Simulation summary

GaN (gallium(III) nitride), pair made of Li on the Ga site and Sn on the Ga site (LiGa–SnGa), charge 0, spin 1/2, about C1 symmetry, nucleus: Ga with 4 N at 1.94 to 1.95 Å, 3.51 Å from the atom with the most spin
functional: PBEsol on HSE06 geometries
remark: the isotropic part lacks core polarization
isotropic ⁶⁹Ga hyperfine coupling a: -13.9 MHz
axial ⁶⁹Ga hyperfine coupling b (A∥ = a + 2b): 0.49 MHz